fluorinated wurtzite ZnO(0001), with 5.6 bridging F per nm², etch step *ZnF2 + *O + HF(g) + H2O(g) → *ZnF2-F + *O-H + H2O(g), where F is shared with Zn and Zn (HF splitting its H-F bond over ZnF2 and O, with H2O as the proton's relay), in-plane supercell area: 1.08 nm2 by HSE06-D3(BJ)//r2SCAN+rVV10 (remark: not checked against measurements; other bonds change too; the polar slab has an unscreened field; the product isn't quite the equation's) -> overall reaction energy, separated reactants to separated products -0.74 eV, reaction energy with products still adsorbed, relative to the separated reactants -1.79 eV, energy of the desorbed gaseous product relative to its adsorbed state 1.06 eV